First-principles data

Compound  System  Functional  Remark  Result  measured
Sr-doped zinc-blende Zn0.67Mg0.33O (8.33% of cations replaced)  zero stress, one Zn28Mg16Sr4O48 special quasirandom structure (SQS)  DFT (r2SCAN)  not checked against measurements  a-axis length 4.626 Å  -
(Zn, Ti)-codoped w-AlN with Zn on 8.33% and Ti on 8.33% of cation sites  zero stress, one Al40Zn4Ti4N48 special quasirandom structure (SQS)  r2SCAN+rVV10  not checked against measurements  a-axis length 3.137 Å; lattice parameter c 4.988 Å  -
h-BN-like Al0.67Sc0.33N with 8.33% In substitution on the cation sublattice, layers constrained to be planar  zero stress, one Al28Sc16In4N48 special quasirandom structure (SQS)  DFT (r2SCAN)  not checked against measurements  a-axis length 3.472 Å; lattice parameter c 4.353 Å  -
layered hexagonal (held flat) Al0.67Sc0.33N with Lu on 8.33% of the cation sites  stress-free, one quasi-random Al28Sc16Lu4N48 cell  DFT (r2SCAN)  not checked against measurements  a-axis length 3.483 Å; lattice parameter c 4.360 Å  -
silicon-I  -  DFT (r2SCAN)  -  unit cell dimension a 5.440 Å  a = 5.431 Å (diamond cubic, 300 K)
wurtzite AlN with Mg on 8.33% of the cation sites and Hf on 8.33% of the cation sites  (0001) film at -3% biaxial strain, one quasi-random Al40Mg4Hf4N48 cell  DFT (r2SCAN)  not checked against measurements  a-axis length 3.080 Å; lattice parameter c 5.112 Å  -
GaN (wurtzite), Gd content 16.7% of cation sites  (0001) film, ε_xx = ε_yy = +1%, single SQS cell (Ga40Gd8N48)  DFT (r2SCAN)  not checked against measurements  a-axis length 3.331 Å; lattice parameter c 5.240 Å  -
h-BN-like GaN with 33.3% La substitution on the cation sublattice, layers constrained to be planar  epitaxially strained to the (0001) plane of the wurtzite phase at +2% biaxial strain, single Ga32La16N48 SQS  DFT (r2SCAN)  not checked against measurements  a-axis length 3.514 Å; lattice parameter c 5.682 Å  -